Simulation summary

| Formula | Space group | System | Method | Result |
|---|---|---|---|---|
| BaPdGeSi2 | I4mm, No. 107 | - | PBEsol | ρλ figure of merit for basal-plane transport 14.04 10⁻¹⁶ Ω m²; c-axis resistivity–mean free path product 25.57 10⁻¹⁶ Ω m²; ν_H 0.262; longitudinal sound speed in the polycrystalline material 4.911 km s⁻¹; polycrystalline transverse sound velocity 2.790 km s⁻¹; elastic-constant Debye temperature T_D 340.6 K |
| MgV2Rh3 | P4/mmm | - | PBEsol | ρλ figure of merit for basal-plane transport 6.571 10⁻¹⁶ Ω m²; c-axis resistivity–mean free path product 10.98 10⁻¹⁶ Ω m²; ν_H 0.312; longitudinal sound speed in the polycrystalline material 5.709 km s⁻¹; polycrystalline transverse sound velocity 2.987 km s⁻¹; elastic-constant Debye temperature T_D 414.8 K |
| LuTiN2 | R-3m | on the lattice of YTiN2 | r²SCAN | ρλ figure of merit for basal-plane transport 10.92 10⁻¹⁶ Ω m²; c-axis resistivity–mean free path product 10.59 10⁻¹⁶ Ω m² |
| SiWCN | P3m1, No. 156 | - | r²SCAN | ρλ figure of merit for basal-plane transport 8.559 10⁻¹⁶ Ω m²; c-axis resistivity–mean free path product 17.95 10⁻¹⁶ Ω m² |
| CdScS2 | R-3m, No. 166 | on the lattice of MgScS2 | PBEsol | ρλ figure of merit for basal-plane transport 17.10 10⁻¹⁶ Ω m²; c-axis resistivity–mean free path product 16.67 10⁻¹⁶ Ω m² |
| delta′-NbN | - | +1.6% uniaxial strain along [0001] | PBEsol | ρλ figure of merit for basal-plane transport 26.45 10⁻¹⁶ Ω m²; c-axis resistivity–mean free path product 18.13 10⁻¹⁶ Ω m²; E(ε) − E(0) 4.705 meV per atom; uniaxial stress σ (positive in tension) 9.056 GPa |
| ScTaP2 | R-3m, No. 166 | on the lattice of ScZrP2 | PBEsol | ρλ figure of merit for basal-plane transport 14.30 10⁻¹⁶ Ω m²; c-axis resistivity–mean free path product 22.32 10⁻¹⁶ Ω m² |
| TaCu | P-6m2, No. 187 | - | r²SCAN | ρλ figure of merit for basal-plane transport 9.615 10⁻¹⁶ Ω m²; c-axis resistivity–mean free path product 10.25 10⁻¹⁶ Ω m² |